- rhombohedral CdZn₂S₂Se (space group R3m): r²SCAN lattice parameter along the a axis 3.954 Å, cell parameter along the c axis 29.76 Å, volumetric mass density 4.776 g cm⁻³, average distance from each atom to its closest neighbor 2.402 Å
- Co2AlSi2 (space group P-3m1), +3% biaxial strain in the (0001) plane: r²SCAN (remark: without LO-TO splitting) highest Γ-point phonon frequency 450 cm-1